Simulation summary

Q: What does r²SCAN give for In5GaP6 (space group Cm)?
A: The harmonic mean of the directional hole effective masses is 0.163 m₀.

Task: estimate the TASK result for WSeTe (space group P63mc) (+2% uniaxial strain along [11-20]).
Answer: harmonic mean of the directional hole effective masses 0.778 m₀

Q: What does LDA give for ordered W0.5Mo0.5SSe (space group Cm) ((100) plane strained biaxially by -0.75%)?
A: The harmonic mean of the directional hole effective masses is 0.866 m₀.

Task: estimate the r²SCAN result for ordered Hf0.25Zr0.75O2 (space group Pmmm) (in the HfTi3O8 lattice).
Answer: harmonic mean of the directional hole effective masses 1.786 m₀

Q: What does GGA-PBEsol give for AlNaTe2 (space group I4/mcm) (remark: doubtful)?
A: The harmonic mean of the directional hole effective masses is 0.477 m₀.

Q: What does GGA-PBE give for ordered ZnGa1.5Al0.5O4 (space group R-3m) ((0001) in-plane biaxial strain of +1.5%, no out-of-plane cell relaxation) (remark: doubtful)?
A: The harmonic mean of the directional hole effective masses is 1.469 m₀.

Task: estimate the GGA-PBE result for Cd3SSeTe (space group Cc).
Answer: harmonic mean of the directional hole effective masses 0.165 m₀ and energy measured from that of the Cm ordering with an unlike-pair fraction of 71% -0.648 meV atom⁻¹

Task: estimate the GGA-PBE result for Zn2CdMg3Se6 (space group P3m1) ([1-100]–[0001] shear strain: +2.25%).
Answer: harmonic mean of the directional hole effective masses 0.450 m₀, E_strain 0.626 meV atom⁻¹ and τ_shear 0.337 GPa

Q: What does GGA-PBEsol give for BiSbO4 (space group Cmmm) (on the lattice of BiVO4)?
A: The harmonic mean of the directional hole effective masses is 0.641 m₀.

Q: What does GLLB-SC give for BaTiS2H2 (space group Pmm2) (on the lattice of BaTiSe2H2)?
A: The harmonic mean of the directional hole effective masses is 0.532 m₀.

Task: estimate the PBE+D3(BJ) result for ordered Hf0.5Ti0.5NCl (space group Pmm2) (remark: doubtful).
Answer: harmonic mean of the directional hole effective masses 0.412 m₀

Task: estimate the GGA-PBEsol result for a nanosheet of ScSbTe3.
Answer: harmonic mean of the directional hole effective masses 0.310 m₀

Q: What does rev-vdW-DF2 give for lead indium tantalate (space group Pmm2) (remark: doubtful)?
A: The harmonic mean of the directional hole effective masses is 0.729 m₀.

Q: What does GGA-PBEsol give for Al3Ga2YN6 (space group P3m1) ((11-20) plane strained biaxially by +2%)?
A: The harmonic mean of the directional hole effective masses is 0.517 m₀.

Task: estimate the LDA result for a nanosheet of ordered Ge0.5Sn0.5SSe (-1.2% uniaxial strain along the shortest lattice vector) (remark: doubtful: the gap is so narrow that the bands may be inverted).
Answer: harmonic mean of the directional hole effective masses 0.411 m₀

Task: estimate the r2SCAN+rVV10 result for Mg4Ga2O7 (space group P63/mmc) (at 8 GPa).
Answer: harmonic mean of the directional hole effective masses 2.576 m₀

Q: What does r²SCAN give for Hf2ZrBa3O9 (space group P4/mmm) (remark: doubtful)?
A: The harmonic mean of the directional hole effective masses is 1.829 m₀.

Task: estimate the r²SCAN result for ordered W0.5Mo0.5O3 (space group P4mm) (remark: doubtful).
Answer: harmonic mean of the directional hole effective masses 1.618 m₀

Task: estimate the GFN1-xTB (tight binding) result for Ti3GeO8 (space group Cmmm) ((010) plane strained biaxially by -1.2%).
Answer: harmonic mean of the directional hole effective masses 1.168 m₀, E_strain 3.586 meV atom⁻¹ and mean in-plane normal stress in the tension-positive convention -5.268 GPa

Task: estimate the GGA-PBEsol result for tungsten trisulfide (space group P4/ncc) (remark: doubtful).
Answer: harmonic mean of the directional hole effective masses 1.674 m₀

Q: What does GLLB-SC give for Sc3InN4 (space group Cmmm) (+2% uniaxial strain along [001])?
A: The harmonic mean of the directional hole effective masses is 0.568 m₀.

Task: estimate the GFN1-xTB (tight binding) result for SnSi5C6 (space group Pm).
Answer: harmonic mean of the directional hole effective masses 0.894 m₀, Hill-averaged shear modulus GH 124.2 GPa and Hill-averaged Young's modulus 307.8 GPa

Q: What does LDA give for h-BN (space group P63/mmc) (+3% uniaxial strain along [0001], other dimensions held) (remark: doubtful)?
A: The harmonic mean of the directional hole effective masses is 0.987 m₀.

Q: What does GGA-PBE give for beta-silicon nitride ((10-10) plane strained biaxially by +1%)?
A: The harmonic mean of the directional hole effective masses is 0.996 m₀, the E_strain is 2.940 meV atom⁻¹ and the mean in-plane normal stress in the tension-positive convention is 4.342 GPa.

Task: estimate the GGA-PBEsol result for TaBiPb2O6 (space group Amm2) ([001]–[100] shear strain: +2.25%).
Answer: harmonic mean of the directional hole effective masses 0.600 m₀, E_strain -0.157 meV atom⁻¹ and τ_shear -0.095 GPa

Q: What does GGA-PBEsol give for Cd4SiS6 (space group Cc) (+3.6% shear strain between [010] and [100])?
A: The harmonic mean of the directional hole effective masses is 0.873 m₀, the E_strain is 1.700 meV atom⁻¹ and the τ_shear is 0.676 GPa.

Q: What does GGA-PBEsol give for Al3Sc4N7 (space group C2/m)?
A: The harmonic mean of the directional hole effective masses is 0.436 m₀.

Q: What does r2SCAN+rVV10 give for Sn3CdO4 (space group P4mm)?
A: The harmonic mean of the directional hole effective masses is 0.847 m₀.

Q: What does mBJ give for anatase (titanium dioxide)?
A: The harmonic mean of the directional hole effective masses is 1.911 m₀.
As measured, TiO2 (I41/amd) has a hole mass of 0.8 m_e (anatase, 298 K).

Task: estimate the LDA result for ordered ZnS0.4Se0.2Te0.4 (space group C2221).
Answer: harmonic mean of the directional hole effective masses 0.246 m₀ and total energy with respect to the Imm2-ordered phase -1.328 meV atom⁻¹

Q: What does r²SCAN give for GaInO3 (space group R-3) ([1-100]–[11-20] shear strain: +3.38%) (remark: doubtful)?
A: The harmonic mean of the directional hole effective masses is 1.519 m₀.

Q: What does PBE+rVV10L give for ordered Ge0.9Si0.1 (space group Imm2) (remark: doubtful: the gap is so narrow that the bands may be inverted)?
A: The harmonic mean of the directional hole effective masses is 0.038 m₀.